DFT results

With DFT (PBEsol), we obtain for ordered Ba$_{0.5}$Sr$_{0.5}$TiO$_3$ (space group Amm2, no. 38) an electron effective mass of 0.63 m0.

With DFT (PBE), we obtain for an isolated sheet of ZnBi$_2$Te$_4$ (isotropic in-plane strain of +3.6%) an electron affinity (EA) of 4.81 eV.

With PW91, we obtain for K4PBr (space group R-3m) (on the lattice of K4PCl) a calculated band gap E$_g$ of 0.00 eV.

Calculations on Te$_2$MoO$_9$ (space group P4/mmm, no. 123) (at a pressure of 7.5 GPa) with DFT (PBEsol) yield an electronic DOS in a window of about ±0.4 eV centered on the Fermi energy of 0.158 states/eV per atom.

With PET-OMat-S (machine-learned potential), we obtain for AlGaN2 (space group R3m) a softest optical mode frequency at q = 0 (negative if unstable) of 179.1 cm⁻¹.

With DFT (PBEsol), we obtain for ordered AlP$_{0.5}$As$_{0.25}$Sb$_{0.25}$ (space group Pmm2, no. 25) (+1.5% axial strain along [100] at fixed cross-section) a calculated band gap E$_g$ of 0.64 eV.

Calculations on Ba$_2$TiSnO$_6$ (space group Fm$\bar{3}$m, no. 225) (cell parameters taken from Ba$_2$ZrSnO$_6$) with DFT (PBEsol) yield a calculated band gap E$_g$ of 2.30 eV.

Calculations on Ni$_2$PdCuSn$_4$ (space group P2/m, no. 10) with DFT (PBEsol) yield an electronic DOS in a window of about ±0.2 eV centered on the Fermi energy of 0.458 states/eV per atom.

With GFN1-xTB (tight binding), we obtain for C$_7$Sn (space group P3m1, no. 156) a softest optical mode frequency at q = 0 (negative if unstable) of 105.8 cm⁻¹.

With r2SCAN meta-GGA, we obtain for ZrW$_3$Si$_8$ (space group Cm, no. 8) an electronic DOS in a window of about ±0.4 eV centered on the Fermi energy of 0.373 states/eV per atom.

With PBE+U, we obtain for MnCoVO$_4$ (space group C2/m, no. 12) an atomic volume of 12.2 A^3/atom.

With HSE06 hybrid DFT, we obtain for Pb$_2$TiSiO$_6$ (space group Fm$\bar{3}$m, no. 225) a calculated E$_g$ (direct) of 3.161 eV.